Q: What does DFT-HSE06 give for the (001) surface of FeCo5Ga6 (Immm) (6.0 Å film) (remark: doubtful)?
A: The spin polarization around the Fermi energy is 39.04 %.

Q: What does DFT-r2SCAN give for Pb_V in tetragonal MnV2O4 (I41/amd, #141) (site fraction 1/8) (remark: not the ground state)?
A: The spin polarization around the Fermi energy is 99.94 %, the total magnetization of the cell is 33 Bohr magnetons and the max. atomic spin moment ms is 4.190 Bohr magnetons.

Q: What does MS2 give for O_P (6-fold site) in MgFe6P4 (P-6m2, #187) (site fraction 1/12) (remark: doubtful: the result may owe much to the strain of another method's geometry)?
A: The spin polarization around the Fermi energy is -18.90 %.

Task: estimate the DFT-r2SCAN result for Ta_V in MgV2Ga4 (I4/mmm, #139) (site fraction 1/8) (remark: doubtful).
Answer: spin polarization around the Fermi energy -0.19 %, total magnetization of the cell 0.603 Bohr magnetons and max. atomic spin moment ms 2.056 Bohr magnetons